Mo in Im-3m, decohesion at a (100) layer of phosphorus atoms substituting for molybdenum, 1 P per 4 primitive in-plane unit cells (planar density 2.52 × 10¹⁴ cm⁻²), electrically neutral cell, fracture plane between layers initially 1.58 Å apart
functional: PBEsol on rescaled r2SCAN geometries
remark: not checked against measurements; may be of another magnetic state
change in the rigid work of separation per P atom (from the pure crystal's): -1.97 eV
peak traction (in rigid separation, estimated at r2SCAN's peak opening): 39.7 GPa
relative change in the peak traction (from the pure crystal's, estimated at r2SCAN's peak opening): -6.0 %